Simulation summary

mTASK predicts that ordered Mg₀.₅Hg₀.₅S (Cm) has an electron effective mass m* of 0.32 m₀.
TASK predicts that ordered In₀.₅Al₀.₅Te (I4/mcm) has an electron effective mass m* of 0.36 m₀.
GAM gives CdAt₂ (P6₃mc) an electron effective mass m* of 0.12 m₀.
DFT-HSE06 gives RbMgCuTe2 (I-4m2) (+1% uniaxial strain along [110]) an electron effective mass m* of 0.19 m₀.
LDA (VWN) predicts that LiNbIrTl (F4̄3m) (constrained to the LiNbIrAl lattice) has an electron effective mass m* of 0.34 m₀.
N12 gives BaGa₂P₂O₇ (R32) (constrained to the BaGa₂B₂O₇ lattice) (remark: doubtful: a control may not isolate what it is meant to, or may not be quite as described) an electron effective mass m* of 2.70 m₀.
DFT-PBEsol predicts that ZrGeSi₂O₈ (Pm) has an electron effective mass m* of 0.66 m₀.
DFT-r2SCAN predicts that SrYLuF8 (C2/m) has an electron effective mass m* of 0.78 m₀.
LAK predicts that Al₄CO₄ (aluminum tetraoxycarbide) (Cmc2₁) (biaxially strained by +1% in the (001) plane) has an electron effective mass m* of 0.39 m₀.
DFT-PBEsol gives InGaAl8As4P6 (Pm) (+1.5% biaxial strain in the (001) plane, other dimensions held) (remark: doubtful) an electron effective mass m* of 0.34 m₀.
HSE06+D3(BJ) gives Ti₂PtS₆ (C2/m) (P = 6 GPa) an electron effective mass m* of 0.43 m₀.
HLE17 gives SrZrTeO₆ (P312) (P = 3 GPa) an electron effective mass m* of 0.81 m₀.
DFT-PBEsol predicts that SrCu₂O₄ (I4₁/a) ([110], [001] shear strain component = +2.4%) (remark: doubtful: two programs disagree under PBEsol) has an electron effective mass m* of 7.32 m₀.
HSE06+D3 predicts that SiF₄ (silicon tetrafluoride) (C2/c) has an electron effective mass m* of 0.64 m₀.
r²SCAN+rVV10+SOC gives CCl₃F₃Sn (C2/m) (remark: doubtful) an electron effective mass m* of 2.36 m₀.
LAK predicts that PtZr₃S₆Se₂ (R3̄m) has an electron effective mass m* of 0.47 m₀.
PBEsol+D3(BJ) predicts that GaAl₅SbAs₅ (Pmm2) has an electron effective mass m* of 0.20 m₀.
DFT-r2SCAN gives CsHg₂AlTe₄ (I222) an electron effective mass m* of 0.26 m₀.
DFT-HSE06 gives RbNiO₆I (P312) (remark: doubtful) an electron effective mass m* of 2.76 m₀.
mBJ predicts that BaAl₂HfO₆ (P4/mmm) has an electron effective mass m* of 0.69 m₀.
r²SCAN+rVV10+SOC predicts that Ir2Sn2SeS (Pc) (+2.4% biaxial strain in the (010) plane) has an electron effective mass m* of 1.67 m₀.
DFT-PBEsol gives Pb₃Cd₂Se₅ (R3̄m) (+2% [112̄0] uniaxial strain, lateral dimensions fixed) (remark: doubtful: the gap is so narrow that the bands may be inverted) an electron effective mass m* of 0.17 m₀.
DFT-HSE06 predicts that Na2SiMoN4 (I-4) (+1.5% biaxial strain in the (001) plane) has an electron effective mass m* of 1.13 m₀.
DFT-PBEsol gives Sr₂CdO₂I₂ (C2/m) an electron effective mass m* of 0.31 m₀.